r2SCAN meta-GGA gives an O atom (bonded to 1 In, 1 Ga and 1 Zn; 3.88 Å from the defect) at an O vacancy (charge +2; the missing O was bonded to 2 In and 1 Ga; nearest metals In at 2.2 Å, Ga at 2.3 Å, Zn at 2.8 Å and In at 3.3 Å) in InGaZnO₄ (amorphous, low density, 4.75 g/cm³) (remark: not checked against measurements; a learned potential made the glass; includes a lasting rearrangement of the glass; without the cell's charged background, about 0.2 eV higher per unit of positive charge; with the core hole its sign may differ) an initial-state O 1s binding-energy shift (relative to its element's mean in the defect-free film) of -0.18 eV and an initial-state O 1s binding-energy shift (relative to the same atom without the defect) of -0.04 eV.